Q: What does HSE give for rhombohedral TaLiS₃ (R3c, rhombohedral)?
A: The calculated bandgap energy is 1.66 eV.

Task: estimate the LDA result for TiGa7 (Fm-3m) (+1% biaxial strain in the (001) plane).
Answer: calculated bandgap energy 0.00 eV

Task: estimate the GGA-PBEsol result for tetragonal Ta₄O₅ (I4/m, tetragonal).
Answer: calculated bandgap energy 0.00 eV

Task: estimate the r²SCAN result for monoclinic PuGe₂ (C2/c, monoclinic) ([001] axis strained uniaxially by +1.5%).
Answer: calculated bandgap energy 0.00 eV

Task: estimate the v2-sregTM result for orthorhombic Pb₂SeS₃ (Fmm2, orthorhombic) (remark: doubtful: the gap is so narrow that the bands may be crossed or inverted).
Answer: calculated bandgap energy 0.13 eV

Task: estimate the HSE result for rhombohedral Ga₁₃P₂ (R-3m, rhombohedral).
Answer: calculated bandgap energy 0.00 eV

Task: estimate the optPBE-vdW result for tetragonal Co₃NiHf₈ (P4/mmm, tetragonal).
Answer: calculated bandgap energy 0.00 eV

Task: estimate the PBEsol+DMFT result for MnCo2Zn (Fm-3m).
Answer: calculated bandgap energy 0.00 eV

Q: What does HSE give for monoclinic Cd₃S₂Te (Cm, monoclinic)?
A: The calculated bandgap energy is 1.38 eV.

Q: What does HISS give for tetragonal Zn₃Au₅ (P4/mmm, tetragonal) (at a pressure of 20 GPa)?
A: The calculated bandgap energy is 0.00 eV.

Q: What does HSE give for a sheet of CrAsS4?
A: The calculated bandgap energy is 0.00 eV.

Task: estimate the HSE06+D3(BJ) result for C10H6O6 (C2/c) (at 0.5 GPa).
Answer: calculated bandgap energy 3.22 eV

Q: What does HSE give for monoclinic SrBaNa₂B₂O₆ (Cm, monoclinic) (+2% (100) biaxial strain)?
A: The calculated bandgap energy is 5.28 eV.

Task: estimate the r²SCAN result for orthorhombic InZr₂ (Cmcm, orthorhombic).
Answer: calculated bandgap energy 0.00 eV

Task: estimate the r²SCAN result for trigonal Cu₂MgF₆ (P-31m, trigonal).
Answer: calculated bandgap energy 0.00 eV

Q: What does HSE12 give for tetragonal Al₅Ag₂Ti (I4/mmm, tetragonal) (using the TiCo₂Al₅ cell parameters)?
A: The calculated bandgap energy is 0.00 eV.

Task: estimate the HSE result for InGaBi2 (P3m1).
Answer: calculated bandgap energy 0.00 eV

Task: estimate the rev-vdW-DF2 result for H4SnNCl3 (R3).
Answer: calculated bandgap energy 1.66 eV

Task: estimate the HSE result for trigonal CdPb₅Se₃Te₃ (P3m1, trigonal).
Answer: calculated bandgap energy 0.99 eV

Task: estimate the HSE result for cubic InSc₃O (Pm-3m, cubic) ([111] axis strained uniaxially by +1%).
Answer: calculated bandgap energy 0.00 eV

Q: What does GGA-PBEsol give for E-phase NiTiSi ([100] axis strained uniaxially by -1%)?
A: The calculated bandgap energy is 0.00 eV.

Q: What does MGGAC give for orthorhombic Ge₃NbO₈ (Cmmm, orthorhombic)?
A: The calculated bandgap energy is 0.00 eV.

Q: What does LDA give for tetragonal Pd₂TiZrSi₂ (P-4m2, tetragonal)?
A: The calculated bandgap energy is 0.79 eV.

Q: What does B1WC give for CaReF6 (R-3) (-2.4% uniaxial strain along [0001], other dimensions held)?
A: The calculated bandgap energy is 3.56 eV.

Task: estimate the TM result for tetragonal WZr₂Si₂ (P4/mbm, tetragonal) (+2.4% biaxial strain parallel to (001), zero out-of-plane strain).
Answer: calculated bandgap energy 0.00 eV

Q: What does HSE give for rhombohedral GaBiAs₂ (R3m, rhombohedral) (using the BiSbAs₂ cell parameters)?
A: The calculated bandgap energy is 0.00 eV.

Q: What does TASK give for orthorhombic Cd₃Mg₂S₃Se₂ (Imm2, orthorhombic) (under uniaxial strain of +1% in the [001] direction, other dimensions fixed)?
A: The calculated bandgap energy is 2.90 eV.

Task: estimate the LDA result for rhombohedral WPo₃Se₈ (R-3m, rhombohedral).
Answer: calculated bandgap energy 0.00 eV

Task: estimate the vdW-DF2 result for monoclinic Sn₂TiIn₃O₆ (C2/m, monoclinic) (C2/m ordering, 67% unlike pairs).
Answer: calculated bandgap energy 0.00 eV

Task: estimate the LDA result for tetragonal AlAuNb₂ (I4/mmm, tetragonal).
Answer: calculated bandgap energy 0.00 eV

Q: What does HSE06@PBE give for tetragonal Zr₂GeSiO₈ (I-4, tetragonal)?
A: The calculated bandgap energy is 6.17 eV.

Task: estimate the HSE result for hexagonal ruthenium monoboride (P-6m2, hexagonal) ([11-20] axis strained uniaxially by -1.6%).
Answer: calculated bandgap energy 0.00 eV